Computed values

formula & symmetry & system & method & remark & result \\
\hline
monoclinic silver cadmium lead oxide (Ag2CdPbO4) & P2/m & lattice fixed to that of Na2CdPbO4 & GGA-PBEsol & - & calculated energy band gap 0.0 eV \\
Au3Ag4Cu2In3 & P3m1 & - & GGA-PBEsol & - & density of electronic states g(E) within roughly 0.4 eV on either side of the Fermi level 0.266 states/eV per atom \\
orthorhombic K2SI3Br3 & Fmm2 & (001) biaxial strain, ε = +2.4% & M06-2X & - & calculated Eg^dir 3.891 eV \\
monoclinic Ta-W-Mo compound Ta2WMo6 & C2/m & -1% uniaxial deformation along [001] & EAM (force field) & - & volume per atom 16 Å³ per atom \\
cubic cesium indium bismuth iodide (Cs2InBiI6) & Fm-3m & (111) biaxial strain, ε = +3% & HSE & - & calculated energy band gap 1.2 eV \\
monoclinic C10H8N6 & P21 & under 1 GPa pressure & rVV10 & doubtful: two programs disagree under rVV10 & directional harmonic mean hole mass ⟨1/mh*⟩⁻¹ 7.388 mₑ \\
Sn2GeN & P63/mmc & - & r²SCAN & - & density of electronic states g(E) within roughly 0.2 eV on either side of the Fermi level 0.356 states/eV per atom \\
orthorhombic magnesium molybdenum sulfide (Mg2MoS5) & Cmcm & under 15 GPa pressure & r²SCAN & - & density of electronic states g(E) within roughly 0.4 eV on either side of the Fermi level 0.348 states/eV per atom \\
orthorhombic ordered Sn0.2Ge0.4Si0.4 & Imm2 & +4.5% [100] uniaxial strain, lateral dimensions fixed & r²SCAN & - & avg. NN distance rNN 2.496 Å; d_min(Si–first shell) 2.422 Å; maximum distance from Si to its first-shell neighbors 2.616 Å \\
cubic perovskite PbMoO3 & - & - & GGA-PBEsol & - & volume per atom 13 Å³ per atom \\
rhombohedral Al3BAs4 & R3m & - & rMGGAC & - & directional harmonic mean hole mass ⟨1/mh*⟩⁻¹ 0.286 mₑ \\
monoclinic C2H4N2Te2 & P21/c & - & HSE06+D3 & - & mass density 3.131 g cm⁻³; avg. NN distance rNN 1.248 Å; unit-cell parameter a 4.440 Å; b lattice parameter 8.992 Å; c lattice constant 8.742 Å; angle between the a and c axes of the conventional cell 108.9 deg \\